Calculated properties

1. CdHgZnSe3 (Cm): HSE06 hole effective mass (harmonic mean over directions) 0.204 m0, excess enthalpy over a mechanical mixture of P3m1 Hg2ZnSe3 and P3m1 Cd2ZnSe3 1.147 meV per atom
2. Ba2AuN (R3m): optB88-vdW calculated E_g^dir 0.981 eV